formula	space group	case	theory	mean atomic volume [Å3/atom]
orthorhombic CuGaAsBr	I2_12_12_1	ε_[100] = -2.25%, uniaxial	PW91	25
PtPdSi2	Cc	-	PET-OMat-S (machine-learned potential)	15
orthorhombic HfTaNb2Si4	Pmmm	-	DFT-PBE	16
trigonal Sr3Hf2PbO9	P-3m1	-	SevenNet-0 (machine-learned potential)	15